DFT results

1. Hf3Ti2Se10 [C2/m, #12], 2D slab, number of layers: 2: DFT (LDA) near-Fermi-level density of states (DOS, window half-width ≈ 0.2 eV) 0.189 states/eV per atom
2. Ca2GaSi [Amm2, #38]: hybrid DFT (HSE06) near-Fermi-level density of states (DOS, window half-width ≈ 0.2 eV) 0.213 states/eV per atom, mean magnitude of the group velocity on the Fermi surface 6.014 10⁵ m/s
3. Nb3N (100) surface [Pnma, #62], 11.0 Å thick: DFT (PBEsol) near-Fermi-level density of states (DOS, window half-width ≈ 0.2 eV) 0.677 states/eV per atom
4. Ba2CaIn2Sb4 [C2/m, #12]: DFT (r2SCAN) near-Fermi-level density of states (DOS, window half-width ≈ 0.2 eV) 0.190 states/eV per atom
5. CeAu4Zn2 [I4/mmm], (100) surface, 3.5 Å film: DFT (PBEsol) near-Fermi-level density of states (DOS, window half-width ≈ 0.2 eV) 2.662 states/eV per atom, spin polarization around the Fermi energy 87.66 %, maximum spin magnetic moment on a single atom 1.038 μB
6. AuSnAs [P3m1], (11-20) surface, 5.9 Å film: DFT (PBEsol) near-Fermi-level density of states (DOS, window half-width ≈ 0.2 eV) 0.292 states/eV per atom
7. Zr2MoSi6 (001) surface [C222, #21], 13.4 Å thick: DFT (LDA) near-Fermi-level density of states (DOS, window half-width ≈ 0.2 eV) 0.438 states/eV per atom
8. BaZnAl3 (100) surface [I-4m2, #119], 11.2 Å thick: DFT (PBEsol) near-Fermi-level density of states (DOS, window half-width ≈ 0.2 eV) 0.501 states/eV per atom
9. La2PtAl (11-20) surface [R3m, #160], 6.8 Å thick: optPBE-vdW near-Fermi-level density of states (DOS, window half-width ≈ 0.2 eV) 1.107 states/eV per atom
10. La6AlTe2 [P-62m, #189]: DFT (r2SCAN) near-Fermi-level density of states (DOS, window half-width ≈ 0.2 eV) 1.224 states/eV per atom
11. SrMgPtGa2 (100) surface [Imm2, #44], 8.7 Å thick: DFT (LDA) near-Fermi-level density of states (DOS, window half-width ≈ 0.2 eV) 0.664 states/eV per atom
12. Y3Sb2Se [P-3m1]: DFT (r2SCAN) near-Fermi-level density of states (DOS, window half-width ≈ 0.2 eV) 0.305 states/eV per atom
13. Nb2GaC [R-3m], (11-20) surface, 4.7 Å film: r2SCAN+D3(BJ)-ATM near-Fermi-level density of states (DOS, window half-width ≈ 0.2 eV) 0.601 states/eV per atom
14. VCr2 (001) surface [I4/mmm, #139], 4.3 Å thick: DFT (r2SCAN) (remark: doubtful) near-Fermi-level density of states (DOS, window half-width ≈ 0.2 eV) 0.906 states/eV per atom, spin polarization around the Fermi energy -37.05 %, maximum spin magnetic moment on a single atom 3.662 μB
15. Hf2ZrTiN2 (010) surface [Amm2, #38], 3.7 Å thick: DFT (PBEsol) near-Fermi-level density of states (DOS, window half-width ≈ 0.2 eV) 0.892 states/eV per atom
16. MgCu2Zn4 [I4/mmm], (101) surface, 7.7 Å film: DFT (r2SCAN) near-Fermi-level density of states (DOS, window half-width ≈ 0.2 eV) 0.350 states/eV per atom
17. Zr6CO2 (10-10) surface [P-31m, #162], 4.9 Å thick: DFT (PBEsol) near-Fermi-level density of states (DOS, window half-width ≈ 0.2 eV) 0.937 states/eV per atom
18. Bi2AsS [R-3m], (11-20) surface, 8.0 Å film: DFT (LDA) near-Fermi-level density of states (DOS, window half-width ≈ 0.2 eV) 0.406 states/eV per atom
19. Sc2NiGa [P4/mmm, #123]: r2SCAN+rVV10 near-Fermi-level density of states (DOS, window half-width ≈ 0.2 eV) 0.541 states/eV per atom, mean magnitude of the group velocity on the Fermi surface 4.265 10⁵ m/s
20. YGa4 (100) surface [Imma, #74], 4.4 Å thick: r2SCAN+SOC near-Fermi-level density of states (DOS, window half-width ≈ 0.2 eV) 0.380 states/eV per atom
21. Zr4NbC4 [I4/m, #87]: MGGAC near-Fermi-level density of states (DOS, window half-width ≈ 0.2 eV) 0.471 states/eV per atom
22. Y3AgCu2 (110) surface [P4/mmm, #123], 7.4 Å thick: DFT (r2SCAN) near-Fermi-level density of states (DOS, window half-width ≈ 0.2 eV) 0.832 states/eV per atom
23. SnMoSe3Te [Pm], sheet, 1 layer: hybrid DFT (HSE06) near-Fermi-level density of states (DOS, window half-width ≈ 0.2 eV) 0.178 states/eV per atom
24. MgIr2Sn2, film with its surfaces parallel to the (10-10) planes, thickness: approx. 12 Å, indexing: ordered cell: DFT (PBEsol) near-Fermi-level density of states (DOS, window half-width ≈ 0.2 eV) 0.483 states/eV per atom
25. Hf2NiCu3Ga2 [P3m1], (11-20) surface, 8.2 Å film: HSEsol near-Fermi-level density of states (DOS, window half-width ≈ 0.2 eV) 0.537 states/eV per atom
26. MgLaZn [P-62m, #189]: DFT (r2SCAN) near-Fermi-level density of states (DOS, window half-width ≈ 0.2 eV) 0.870 states/eV per atom
27. Hf2CrN3 (010) surface [Immm, #71], 8.9 Å thick: N12 near-Fermi-level density of states (DOS, window half-width ≈ 0.2 eV) 0.246 states/eV per atom, spin polarization around the Fermi energy -58.08 %, maximum spin magnetic moment on a single atom 3.147 μB
28. Ta2W3S10 [Cm, #8], 2D slab, number of layers: 2: rVV10 near-Fermi-level density of states (DOS, window half-width ≈ 0.2 eV) 0.350 states/eV per atom
29. B2 RhGa [Pm-3m], (110) surface, 8.5 Å film: DFT (r2SCAN) near-Fermi-level density of states (DOS, window half-width ≈ 0.2 eV) 0.411 states/eV per atom
30. Fe2Ir (100) surface [C2/m, #12], 8.3 Å thick: hybrid DFT (HSE06) near-Fermi-level density of states (DOS, window half-width ≈ 0.2 eV) 0.342 states/eV per atom, spin polarization around the Fermi energy -25.56 %, maximum spin magnetic moment on a single atom 3.341 μB
31. CaPtAl4 [Cmcm], (110) surface, 8.1 Å film: DFT (PBEsol) near-Fermi-level density of states (DOS, window half-width ≈ 0.2 eV) 0.452 states/eV per atom
32. Sr2InSn (110) surface [Fm-3m, #225], 11.3 Å thick: DFT (PBEsol) (remark: doubtful) near-Fermi-level density of states (DOS, window half-width ≈ 0.2 eV) 0.609 states/eV per atom